DFT results

urea (CH4N2O) in P-421m, No. 113 by rVV10 => electron band mass 0.75 mₑ